First-principles data

| formula | symmetry | case | functional | result |
|---|---|---|---|---|
| MoSe4Ta | Cm | 2D sheet, 1 ML | r2SCAN+rVV10 | average nearest-neighbor distance 2.555 Å; geometric thickness (center to center of the outermost atoms) 3.323 Å; unit-cell edge length a 3.388 Å; cell length b 5.870 Å |
| CoAg2Sn2 | P-6m2 | (11-20) surface, 4.4 Å film | PBEsol | average nearest-neighbor distance 2.642 Å; vertical distance between the film's topmost and bottommost nuclei 2.555 Å; shortest interatomic distance 2.545 Å |
| Fe3Si (triiron silicide) | Fm-3m | (110) face, 5.9 Å thick film | PBE | average nearest-neighbor distance 2.410 Å; vertical distance between the film's topmost and bottommost nuclei 4.000 Å; shortest interatomic distance 2.400 Å |
| ordered In0.6Ga0.4As0.6Sb0.4(11-20) slab | R3m | 8.8 Å thick film | PBE | average nearest-neighbor distance 2.612 Å; vertical distance between the film's topmost and bottommost nuclei 7.889 Å; shortest interatomic distance 2.460 Å |
| ordered Hf0.5Ti0.5Si0.5Ge0.5(010) slab | Pm | 9.2 Å thick film | PBEsol | average nearest-neighbor distance 2.536 Å; vertical distance between the film's topmost and bottommost nuclei 7.779 Å; shortest interatomic distance 2.459 Å |
| B2 RhAl | Pm-3m | (110) surface, 8.5 Å film | PBE | average nearest-neighbor distance 2.562 Å; vertical distance between the film's topmost and bottommost nuclei 6.488 Å; shortest interatomic distance 2.522 Å |
| Al3Lu(0001) slab | P6_3/mmc | 9.2 Å thick film | r2SCAN | average nearest-neighbor distance 2.821 Å; vertical distance between the film's topmost and bottommost nuclei 6.984 Å; shortest interatomic distance 2.712 Å |
| cuprostibite (dicopper antimonide) | - | (001) face, 6.2 Å thick film | PBE | average nearest-neighbor distance 2.625 Å; vertical distance between the film's topmost and bottommost nuclei 4.004 Å; shortest interatomic distance 2.516 Å |